{"compound": "gaseous MoCl3I", "system": "name: trichloroiodomolybdenum", "method": "G0W0@ωB97X-D3(BJ)//ωB97X-D3(BJ)", "remark": "not checked against measurements", "ionisation energy of occupied level 1, counted from the highest, degenerate levels grouped [eV]": 8.9, "ionisation energy of occupied level 2, counted from the highest, degenerate levels grouped [eV]": 10.3, "ionisation energy of occupied level 3, counted from the highest, degenerate levels grouped [eV]": 10.7, "ionisation energy of occupied level 4, counted from the highest, degenerate levels grouped [eV]": 11.9, "ionisation energy of occupied level 5, counted from the highest, degenerate levels grouped [eV]": 12.0, "ionisation energy of occupied level 6, counted from the highest, degenerate levels grouped [eV]": 12.5}
{"compound": "Al-terminated Al3Ti(110) slab with Zr substituted at one Al site 4.0 Å below the surface", "method": "BEEF-vdW on rescaled rev-vdW-DF2 geometries", "remark": "the same calculation in rev-vdW-DF2 missed its lab check on pure metals", "substitution energy of Zr for Al relative to bulk Zr and bulk Al [eV]": 0.48}